When orthorhombic SrSi<sub>6</sub>N<sub>8</sub> (010) on a triclinic In<sub>4</sub>Sn<sub>3</sub>O<sub>12</sub> (001) substrate is calculated with r2SCAN+rVV10, the work per unit area to separate the interface into two free surfaces is 2.79 J m-2, the d<sub>min</sub> (film–substrate) is 1.65 angstrom and the interface dipole barrier is 0.65 eV.
We ran r2SCAN+rVV10 on Pm-3m ScPd3(110) on R3m BaTiO3(11-20) and found that its d<sub>min</sub> (film–substrate) is 2.01 angstrom and its interface dipole barrier is 0.58 eV.
When rhombohedral TeO<sub>3</sub> (11-20) on a hexagonal KSnAs (10-10) substrate is calculated with r2SCAN+rVV10, the work per unit area to separate the interface into two free surfaces is 1.79 J m-2, the d<sub>min</sub> (film–substrate) is 2.02 angstrom and the interface dipole barrier is 4.54 eV.
When the amorphous Al<sub>2</sub>O<sub>3</sub>/crystalline TaW interface, with 4.5 interfacial O atoms per nm² is calculated with r2SCAN with HSE06 band edges (remark: a learned potential made the glass; doubtful), the hole injection barrier is 4.174 eV.
We ran r2SCAN+rVV10 on P-6m2 TaN(11-20) on Pca21 ZrO2(210) (remark: this method failed a lab check: work of separation) and found that its work per unit area to separate the interface into two free surfaces is 2.23 J m-2.
We ran r2SCAN+rVV10 on CuZn(110) on Ni2Si(210) (Co2Si structure) and found that its reversible work per unit area to separate the interface into two free surfaces is 3.20 J m-2, its W<sub>adh</sub> (upper limit 2 × metal surface energy) is 3.20 J m-2, its wetting angle is 10 degrees and its equilibrium interfacial distance d<sub>0</sub> is 1.85 angstrom.
We ran r2SCAN+rVV10 with HSE06 band edges on ML MoTe<sub>2</sub> contacted by Pd (110) (remark: this method failed a lab check: a barrier's change between two contacts, against spectra) and found that its electron injection barrier is 0.838 eV and its hole injection barrier is 0.538 eV.
When the interface of KTa<sub>0.5</sub>Nb<sub>0.5</sub>O<sub>3</sub> with BiInO<sub>3</sub> on KTaO<sub>3</sub>(001) is calculated with a dielectric-dependent hybrid with spin–orbit coupling, the VBO (KTa<sub>0.5</sub>Nb<sub>0.5</sub>O<sub>3</sub> − BiInO<sub>3</sub>) is -0.770 eV, the calculated bandgap of KTa<sub>0.5</sub>Nb<sub>0.5</sub>O<sub>3</sub> is 3.299 eV and the calculated bandgap of BiInO<sub>3</sub> is 3.575 eV.
When a PdCu/6H-SiC (0001) stack is calculated with r2SCAN with HSE06 band edges (remark: this method failed its lab check), the electron injection barrier is 1.35 eV and the hole injection barrier is 1.56 eV.
When the tetragonal HfO<sub>2</sub> (100)/rhombohedral ZnTiO<sub>3</sub> (10-14) heterojunction is calculated with r2SCAN+rVV10 with HSE06 band edges, the VBO (HfO<sub>2</sub> − ZnTiO<sub>3</sub>) is 0.39 eV and the CBO (HfO<sub>2</sub> − ZnTiO<sub>3</sub>) is 1.93 eV.
When a MoTeS/WTeSe heterobilayer is calculated with r2SCAN+rVV10 with HSE06 band edges, the CBO (MoTeS − WTeSe) is -0.773 eV.
When C2/m In2Si2O7(110) on Fdd2 Sr3P4(100) is calculated with r2SCAN+rVV10, the work per unit area to separate the interface into two free surfaces is 1.29 J m-2, the d<sub>min</sub> (film–substrate) is 1.65 angstrom and the interface dipole barrier is 1.00 eV.